First-principles data

Crystal	Space group	Theory	Remark	Formation energy from the elements [eV atom⁻¹]	experiment
CsCl-type AgBr	Pm-3m	PET-OMAD-S (machine-learned potential)	-	-0.18	AgBr (cubic, Fm-3m): formation enthalpy = -99.5 kJ/mol (293 K)
RuCoCdAl	P4mm	optB88-vdW	doubtful: it includes the strain energy of another functional's geometry	-0.09	-